{"formula": "a free-standing (011) film of 3 cation layers cut from polar orthorhombic (Pmn21) HfO2", "case": "indexed on a 3.4 × 5.1 × 3.8 Å cell, bare, faces named by its polarization as cut", "xc": "r2SCAN+rVV10", "remark": "not checked against measurements; the film left that phase as it relaxed, and what it became depends on the search", "average bond length d_avg in cation layer 1 counted from the face on the positive side of the polarization [Å]": 2.107, "average bond length d_avg in cation layer 2 counted from the face on the positive side of the polarization [Å]": 2.123, "average bond length d_avg in cation layer 3 counted from the face on the positive side of the polarization [Å]": 2.107}
{"formula": "free-standing (110) slab of polar orthorhombic (Pca21) ZrO2 with 8 cation layers", "case": "polar along c, each face carrying 1 × 2 F in place of 1 O per 37 Å²", "xc": "r2SCAN+rVV10", "remark": "not checked against measurements", "mean metal–ligand bond distance ⟨d⟩ in metal layer 1 numbered from the surface and averaged over the two faces [Å]": 2.087, "mean metal–ligand bond distance ⟨d⟩ in metal layer 2 numbered from the surface and averaged over the two faces [Å]": 2.137, "mean metal–ligand bond distance ⟨d⟩ in metal layer 3 numbered from the surface and averaged over the two faces [Å]": 2.143, "mean metal–ligand bond distance ⟨d⟩ in metal layer 4 numbered from the surface and averaged over the two faces [Å]": 2.145}
{"formula": "substrate-free Hf0.5Zr0.5O2 film 6 cation layers thick, cut parallel to the (010) plane of the monoclinic P21/c crystal", "case": "lateral cell dimensions optimized, areas counted as cut, Hf and Zr on alternating atomic planes, nothing adsorbed", "xc": "r2SCAN+rVV10", "remark": "not checked against measurements", "mean cation–anion bond length in cation layer 1 (numbered from the higher-vacuum-level side) [Å]": 2.074, "mean cation–anion bond length in cation layer 2 (numbered from the higher-vacuum-level side) [Å]": 2.128, "mean cation–anion bond length in cation layer 3 (numbered from the higher-vacuum-level side) [Å]": 2.123, "mean cation–anion bond length in cation layer 4 (numbered from the higher-vacuum-level side) [Å]": 2.122, "mean cation–anion bond length in cation layer 5 (numbered from the higher-vacuum-level side) [Å]": 2.128, "mean cation–anion bond length in cation layer 6 (numbered from the higher-vacuum-level side) [Å]": 2.077}